Calculated properties

Q: What does derived from HSE06 and from the Bethe-Salpeter equation (on r2SCAN's bands) give for Ba2SrUO6 (R-3)?
A: The lowest singlet exciton energy (minimum HSE06 direct gap minus exciton binding energy) is 2.57 eV.

Q: What does derived from HSE06 and from the Bethe-Salpeter equation (on r2SCAN's bands) give for Ba2TiSiO6 (Cm)?
A: The lowest singlet exciton energy (minimum HSE06 direct gap minus exciton binding energy) is 3.77 eV.

Task: estimate the derived from HSE06 and from the Bethe-Salpeter equation (on r2SCAN's bands) result for LuAlTeO6 (P312).
Answer: lowest singlet exciton energy (minimum HSE06 direct gap minus exciton binding energy) 4.60 eV

Task: estimate the derived from HSE06 and from the Bethe-Salpeter equation (on r2SCAN's bands) result for CsAsS2O8 (P1).
Answer: lowest singlet exciton energy (minimum HSE06 direct gap minus exciton binding energy) 4.30 eV